DFT results

formula & case & functional & remark & closest Cl-Cu approach [Å] & nearest-neighbor Cl-Cl distance (shortest) [Å] & q_Bader(Cl solute) [e] & extra boundary-normal displacement of the grains compared with the clean boundary (positive = expansion) [Å] \\
\hline
Cl at the Σ9 (111)/(-1-15)[1-10] asymmetric tilt grain boundary in fcc Cu & substitutional (Cu replaced), solute loading 3.01 atoms per nm² & r²SCAN & a lower structure may exist; the solute changed the boundary's structure & 2.32 & 2.53 & -0.50 & 0.32 \\